First-principles data

compound & space group & theory & calculated band gap [eV] \\
\hline
Sc2YN3 & Cmcm & HISS+SOC & 1.49 \\